DFT results

| formula | space group | method | remark | result |
|---|---|---|---|---|
| Ba2BiGdO6 | R-3 | r²SCAN | the magnetic order is undecided | max. atomic moment 6.83 μ_B; saturation magnetic polarisation Js 0.00 T; energy change from FM to the most stable non-FM ordering 0.0 meV per magnetic atom |
| CO2PU4 | C2/m | r²SCAN | - | max. atomic moment 1.80 μ_B; saturation magnetic polarisation Js 0.00 T; magnitude of the spin polarisation P at the Fermi energy 0.0 %; energy change from FM to the most stable non-FM ordering -16 meV per magnetic atom |
| 1T-LiSe2Ti | - | r²SCAN | - | max. atomic moment 0.83 μ_B; saturation magnetic polarisation Js 0.15 T; magnitude of the spin polarisation P at the Fermi energy 92 %; energy change from FM to the most stable non-FM ordering 2 meV per magnetic atom |
| F4Fe2O4Sr3 | Imm2 | r2SCAN+U | - | max. atomic moment 3.86 μ_B; saturation magnetic polarisation Js 0.00 T; energy change from FM to the most stable non-FM ordering -253 meV per magnetic atom |
| EuGa3Rh | Cmcm | r²SCAN | - | max. atomic moment 6.71 μ_B; saturation magnetic polarisation Js 0.00 T; magnitude of the spin polarisation P at the Fermi energy 0.0 %; energy change from FM to the most stable non-FM ordering -10 meV per magnetic atom |
| MnS3 | Im-3 | GGA-PBE | - | max. atomic moment 0.50 μ_B; saturation magnetic polarisation Js 0.09 T; magnitude of the spin polarisation P at the Fermi energy 66 %; energy change from FM to the most stable non-FM ordering 17 meV per magnetic atom |
| Li2VCl4 | Imma | r2SCAN+U | - | max. atomic moment 2.50 μ_B; saturation magnetic polarisation Js 0.00 T; energy change from FM to the most stable non-FM ordering -10 meV per magnetic atom |
| vanadium oxydibromide | Imm2 | r2SCAN+rVV10 | - | max. atomic moment 0.71 μ_B; saturation magnetic polarisation Js 0.00 T; energy change from FM to the most stable non-FM ordering -4 meV per magnetic atom |
| Ca4Co3H12 | Im-3m | r²SCAN | - | max. atomic moment 1.25 μ_B; saturation magnetic polarisation Js 0.07 T; magnitude of the spin polarisation P at the Fermi energy 100 %; energy change from FM to the most stable non-FM ordering -158 meV per magnetic atom |
| calcium ferrate(VI) | I41/amd | r2SCAN+U | - | max. atomic moment 1.38 μ_B; saturation magnetic polarisation Js 0.00 T; energy change from FM to the most stable non-FM ordering -17 meV per magnetic atom |
| BBa3O6V | P21 | r²SCAN | - | max. atomic moment 1.15 μ_B; saturation magnetic polarisation Js 0.00 T; energy change from FM to the most stable non-FM ordering -146 meV per magnetic atom |
| Na2CuV2F14 | C2 | r2SCAN+U+rVV10 | - | max. atomic moment 0.73 μ_B; saturation magnetic polarisation Js 0.00 T; energy change from FM to the most stable non-FM ordering -83 meV per magnetic atom |
| BaLi2Rh2 | I4/mmm | r²SCAN | - | max. atomic moment 0.54 μ_B; saturation magnetic polarisation Js 0.13 T; magnitude of the spin polarisation P at the Fermi energy 60 %; energy change from FM to the most stable non-FM ordering 5 meV per magnetic atom |
| NiV2O6 | C2/m | r2SCAN+U | the magnetic order is undecided | max. atomic moment 1.69 μ_B; saturation magnetic polarisation Js 0.00 T; energy change from FM to the most stable non-FM ordering -0.4 meV per magnetic atom |
| Co2Ni3Zn5 | P4/mmm | r²SCAN | the magnetic order is undecided | max. atomic moment 1.57 μ_B; energy change from FM to the most stable non-FM ordering -1 meV per magnetic atom |
| OV2Zn4 | R-3m | r²SCAN | - | max. atomic moment 1.41 μ_B; saturation magnetic polarisation Js 0.00 T; magnitude of the spin polarisation P at the Fermi energy 0.0 %; energy change from FM to the most stable non-FM ordering -83 meV per magnetic atom |
| MnO(OH)2 | Cc | r2SCAN+U | - | max. atomic moment 2.46 μ_B; saturation magnetic polarisation Js 0.00 T; energy change from FM to the most stable non-FM ordering -14.1 meV per magnetic atom |
| CoCuF6Mn | Pc | r2SCAN+U | - | max. atomic moment 4.15 μ_B; saturation magnetic polarisation Js 0.00 T; energy change from FM to the most stable non-FM ordering -41 meV per magnetic atom |
| CsMoP2O7 | P21/c | r2SCAN+U | - | max. atomic moment 1.76 μ_B; saturation magnetic polarisation Js 0.00 T; energy change from FM to the most stable non-FM ordering -2 meV per magnetic atom |
| BaFeO6RaW | P42/mmc | r2SCAN+U | - | max. atomic moment 3.52 μ_B; saturation magnetic polarisation Js 0.00 T; energy change from FM to the most stable non-FM ordering -1 meV per magnetic atom |
| AgFe2NaO4 | P-3m1 | r2SCAN+U | - | max. atomic moment 4.01 μ_B; saturation magnetic polarisation Js 0.00 T; energy change from FM to the most stable non-FM ordering -3 meV per magnetic atom |
| Bi2NiFeO6 | Pc | r2SCAN+U | - | max. atomic moment 3.49 μ_B; energy change from FM to the most stable non-FM ordering -12 meV per magnetic atom |
| Co3Mg2Mn | P63/mmc | GGA-PBE | - | max. atomic moment 2.53 μ_B; saturation magnetic polarisation Js 0.00 T; magnitude of the spin polarisation P at the Fermi energy 0.0 %; energy change from FM to the most stable non-FM ordering -10 meV per magnetic atom |
| SrLa3Co2O8 | Cm | PBE+U | the magnetic order is undecided | max. atomic moment 2.44 μ_B; saturation magnetic polarisation Js 0.18 T; energy change from FM to the most stable non-FM ordering 0.0 meV per magnetic atom |
| CoGeIrMn | R-3m | r²SCAN | - | max. atomic moment 3.46 μ_B; saturation magnetic polarisation Js 1.13 T; magnitude of the spin polarisation P at the Fermi energy 88 %; energy change from FM to the most stable non-FM ordering 33 meV per magnetic atom |
| Pu3Ru2Pb | P4/mmm | GGA-PBE | - | max. atomic moment 5.52 μ_B; saturation magnetic polarisation Js 0.76 T; magnitude of the spin polarisation P at the Fermi energy 64 %; energy change from FM to the most stable non-FM ordering -1 meV per magnetic atom |
| Br2H6MnN2 | C2/m | r2SCAN+rVV10 | - | max. atomic moment 4.16 μ_B; saturation magnetic polarisation Js 0.00 T; energy change from FM to the most stable non-FM ordering -11 meV per magnetic atom |
| LiO2Ti | Fd-3m | r²SCAN | - | max. atomic moment 0.57 μ_B; saturation magnetic polarisation Js 0.03 T; magnitude of the spin polarisation P at the Fermi energy 14 %; energy change from FM to the most stable non-FM ordering -8 meV per magnetic atom |
| Cs3K2O11Os2 | P1 | r²SCAN | the magnetic order is undecided | max. atomic moment 0.80 μ_B; saturation magnetic polarisation Js 0.03 T; energy change from FM to the most stable non-FM ordering 0.0 meV per magnetic atom |
| NaNiO3 | P2/m | r2SCAN+U | - | max. atomic moment 1.09 μ_B; saturation magnetic polarisation Js 0.20 T; magnitude of the spin polarisation P at the Fermi energy 18 %; energy change from FM to the most stable non-FM ordering 117.3 meV per magnetic atom |
| SrNdFeO4 | Cmcm | r2SCAN+U | 4f moments left out | max. atomic moment 3.84 μ_B; saturation magnetic polarisation Js 0.00 T; energy change from FM to the most stable non-FM ordering -235 meV per magnetic atom |
| TiFeCoGe | R-3m | r²SCAN | - | max. atomic moment 1.37 μ_B; saturation magnetic polarisation Js 0.00 T; magnitude of the spin polarisation P at the Fermi energy 0.0 %; energy change from FM to the most stable non-FM ordering -24 meV per magnetic atom |